Computed values

- C8H10N2O3 (Cc, #9), at 4 GPa: DD-r2SCANH computed electronic band gap 4.5 eV
- Cu2I4BrCl (Pm, #6): DSH computed electronic band gap 1.9 eV